Computed values

a-SiO$_{2}$ with 4.1 OH/nm², etch step (*O)2SiF2 + HF(g) + H2O(g) → (*O)SiF3 + *OH + H2O(g) (HF breaking the Si-O back bond, with H2O as the proton's relay; once the site has reacted with 1 HF), at a site where one Si atom starts bonded to F at 1.57, F at 1.58, O at 1.59, O at 1.61 Å, 1.45 nm² cell by transition-state theory on ωB97M-V//r²SCAN+rVV10 with a CCSD(T) cluster correction (remark: r2SCAN+rVV10 missed its lab check on barriers; one patch of a glass that a learned potential made; one site of one small amorphous model; the products lie above the transition state; the surface is metastable, as it has a lower form) => log10 of the kinetic constant in s⁻¹ for the adsorbed molecule passing over the barrier at 25 °C 0.0, log10 of the kinetic constant in s⁻¹ for the adsorbed molecule passing over the barrier at 250 °C 4.7, log10 of the kinetic constant in s⁻¹ for the adsorbed molecule passing over the barrier at 600 °C 7.1
mono-Cl-terminated Si(100)-(2×1) (one Cl bonded to each dimer atom), etch step (*Ge)SiCl3 + Cl(g) → *Ge• + SiCl4(g) (Cl• breaking the last Si-Ge back bond, from the Si side; once the site has reacted with 2 Cl2; Ge in place of two of the site's Si neighbours), 1.18 nm² cell by transition-state theory on rev-vdW-DF2//r²SCAN+rVV10 (remark: r2SCAN+rVV10 missed its lab check on barriers; includes the strain of a crowded layer; semilocal DFT tends to lower or remove radicals' barriers) => log10 of the kinetic constant in s⁻¹ for the adsorbed molecule passing over the barrier at 25 °C 7.5, log10 of the kinetic constant in s⁻¹ for the adsorbed molecule passing over the barrier at 250 °C 9.7, log10 of the kinetic constant in s⁻¹ for the adsorbed molecule passing over the barrier at 600 °C 10.9
clean amorphous HfO$_{2}$ surface, etch step *OH + *OH → *O + H2O(g) (H2O forming from OH and a neighbouring OH; once the site has reacted with 2 HBr), 1.19 nm² cell by transition-state theory on HSE06-D3(BJ)//r²SCAN+rVV10 (remark: not checked against measurements; one patch of a glass that a learned potential made; the initial surface may have a lower form; the products lie above the transition state) => log10 of the barrier-crossing rate constant in s⁻¹ at 25 °C -7.6, log10 of the barrier-crossing rate constant in s⁻¹ at 250 °C 1.2, log10 of the barrier-crossing rate constant in s⁻¹ at 600 °C 5.9
Si(111)-H surface, reaction H* + H* → H2(g) (recombinative desorption) at two neighbouring top atoms (Ge-H and Ge-H), 1.15 nm² cell by transition-state theory on HSE06-D3(BJ)//r²SCAN+rVV10 (remark: r2SCAN+rVV10 missed its lab check on barriers) => log₁₀ of the first-order rate constant for barrier crossing at 400 °C, in s⁻¹ 0.0, log₁₀ of the first-order rate constant for barrier crossing at 600 °C, in s⁻¹ 3.2, log₁₀ of the first-order rate constant for barrier crossing at 800 °C, in s⁻¹ 5.2, log₁₀ of the first-order rate constant for barrier crossing at 1000 °C, in s⁻¹ 6.6
β-phase Si$_{3}$N$_{4}$(0001) with surface group densities of 6.0 nm⁻² (NH$_{2}$) and 6.0 nm⁻² (NH), reaction N-H* + BCl3 → N-BCl2* + HCl (first ligand exchange), 1.50 nm² cell by transition-state theory on HSE06-D3(BJ)//r²SCAN+rVV10 (remark: r2SCAN+rVV10 missed its lab check on barriers; the saddle may be that of another motion) => log10[k(100 °C)/s⁻¹], starting from the adsorbed state 0.6, log10[k(200 °C)/s⁻¹], starting from the adsorbed state 3.2, log10[k(300 °C)/s⁻¹], starting from the adsorbed state 5.0, log10[k(400 °C)/s⁻¹], starting from the adsorbed state 6.2
(2×1)-reconstructed Ge(100) surface with each dimer atom capped by a single H, etch step (*Ge)2GeF2 + HF(g) + H2O(g) → (*Ge)GeF3 + *GeH + H2O(g) (HF breaking the Ge-Ge back bond, with H2O as the proton's relay; once the site has reacted with 1 HF), 1.28 nm² cell by transition-state theory on r²SCAN+rVV10 (remark: this method missed its lab check on barriers; a lower path may exist) => log base 10 of the per-second reaction rate constant of the adsorbed species at 25 °C -14.8, log base 10 of the per-second reaction rate constant of the adsorbed species at 250 °C -3.5, log base 10 of the per-second reaction rate constant of the adsorbed species at 600 °C 2.4